Q: What does DFT-PBE give for AuCu3Ge4 [P2/m] (on the lattice of AuCu3Sn4)?
A: The mean density of states in a window of roughly ±0.2 eV centred on EF is 0.428 states/eV per atom.

Q: What does DFT-r2SCAN give for ThSn [Pm-3m]?
A: The E_form is -0.43 eV/atom.

Q: What does vdW-DF-cx give for SnPbGe2 [P-4m2]?
A: The mean atomic volume is 31.2 A^3/atom.

Q: What does DFT-PBE give for Sn4SSeTe2 [P2/m] (fixed Pb4SSeTe2 cell) (remark: doubtful: the gap is so narrow that the bands may be crossed or inverted)?
A: The calculated Eg^dir is 0.019 eV.

Task: estimate the revTPSS result for ZnSn2O5 [Cmcm].
Answer: effective mass of electrons 0.20 mₑ

Q: What does PBE+D3(BJ) give for VSnSe4 [P2/m]?
A: The shortest V–neighbor distance in the first coordination shell is 2.485 Å and the d_max from V to its first coordination shell is 2.524 Å.

Task: estimate the HSE06@PBE result for H2SO3 [P1].
Answer: calculated VBM–CBM gap 6.97 eV

Task: estimate the mBJ+SOC result for RbZn2AsS [I-4m2].
Answer: hole effective mass (harmonic mean over directions) 0.377 mₑ

Q: What does PET-OMAD-S (machine-learned potential) give for HfTiGe2 [Cmmm]?
A: The E_form is -0.53 eV/atom.

Q: What does GFN1-xTB (tight binding) give for a sheet of WMo2S6 (+0.8% biaxial strain in its plane)?
A: The calculated Eg^dir is 1.529 eV.

Q: What does PET-OMat-S (machine-learned potential) give for SrCdVO4 [I4mm] (remark: doubtful: it relaxed to a cell whose proportions differ from the given one's by over 8%)?
A: The mean atomic volume is 13.2 A^3/atom.

Q: What does DFT-PBEsol give for a two-dimensional crystal of WSSe?
A: The hole effective mass (harmonic mean over directions) is 0.460 mₑ.

Q: What does BLYP give for a two-dimensional crystal of lead bromide (PbBr2) (+1.2% in-plane biaxial strain)?
A: The strain energy is 1.337 meV atom⁻¹ and the mean in-plane stress (σxx + σyy)/2 (negative in compression) is 0.227 N/m.

Task: estimate the rigid-ion Morse (force field) result for BaSrZr2O6 [Pmm2] (remark: doubtful).
Answer: bulk modulus B 181 GPa

Task: estimate the DFT-PBEsol result for Cs2RbInF6 [Fm-3m] (uniaxial strain ε = -4.5% along [111]).
Answer: calculated VBM–CBM gap 5.48 eV

Q: What does DFT (LDA) give for In2CrO6 [P-31m] (+1.5% uniaxial strain along [0001])?
A: The calculated Eg^dir is 0.686 eV.

Q: What does DFT-HSE06 give for MnFeTi2O6 [R3] (under 3 GPa)?
A: The magnetic moment per atom is 0.10 μB per atom.

Q: What does DFT-PBEsol give for In2GaBAs4 [I-4] (under biaxial strain of +1% in the (100) plane)?
A: The hole effective mass (harmonic mean over directions) is 0.063 mₑ, the strain energy is 1.434 meV atom⁻¹ and the avg. in-plane stress (+ = tension) is 1.115 GPa.

Task: estimate the MACE-MPA-0 (machine-learned potential) result for RhPtCo3Al10 [Pm].
Answer: wavenumber of the lowest-lying optical phonon at the Brillouin zone centre (negative if imaginary) 73.73 1/cm

Task: estimate the PW91 result for L12 AuAg3 [Pm-3m] (remark: doubtful).
Answer: mean Fermi speed 11.09 10⁵ m/s

Q: What does DFT-PBE give for Ba2TiVS6 [P-3m1] (-2% biaxial strain in the (0001) plane)?
A: The perpendicular strain ε⊥ along the (0001) normal is 0.740 %.

Task: estimate the MACE-MPA-0 (machine-learned potential) result for ZrTiS4 [Cmmm].
Answer: mean atomic volume 21.4 A^3/atom

Q: What does SevenNet-l3i5+D3(BJ) (machine-learned potential) give for La4ZnAs4O [P-43m] (under biaxial strain of +3% in the (001) plane)?
A: The mean atomic volume is 25.5 A^3/atom.

Q: What does rigid-ion Morse (force field) give for Sn2GeSiO8 [I-4]?
A: The C11 is 297.7 GPa, the C12 is 320.3 GPa, the C13 is 83.35 GPa, the C33 is 161.4 GPa and the C44 is 30.89 GPa.